Computed values

According to N12, Tl₂H₂TeSe in P1̄ (remark: doubtful: it includes the strain energy of another functional's geometry) has a formation energy referenced to the P1̄ phases of TlHSe and TlHTe of 2.220 meV per atom.

At the hybrid DFT (HSE06) level, Cd₄Mg₂STe₅ in P3m1 shows a computed bandgap energy of 1.7 eV.

According to HSE06+D3, H6O2ICl in R3m (-3% biaxial strain in the (0001) plane) (remark: without LO-TO splitting) has a top zone-centre optical mode of 3104 cm⁻¹.

At the hybrid DFT (HSE06) level, CsKAuBi in Ama2 shows a me* of 0.22 mₑ.

At the WC level, RbTlIn₂Se₂ in P1̄ shows a volume per atom of 31 A^3/atom.

At the DFT (PBEsol) level, Nb₃AsP₂ in Fdd2 shows a modulus of rigidity (Hill average) of 110.5 GPa, a polycrystalline Young's modulus (Hill) of 278.5 GPa, an isotropic Poisson ratio (VRH) of 0.261, an isotropic aggregate VP of 6.904 km/s, a transverse wave speed cT in a polycrystalline solid of 3.929 km/s and a Debye temperature from elastic wave velocities of 515.2 K.

According to PET-OMat-S (machine-learned potential), BeHg₂Zn₂Te₅ in R3m (remark: without LO-TO splitting) has a top zone-centre optical mode of 464 cm⁻¹.

According to DFT (r2SCAN), Ga₄AlBP₆ in P3m1 (remark: without LO-TO splitting) has a top zone-centre optical mode of 724 cm⁻¹.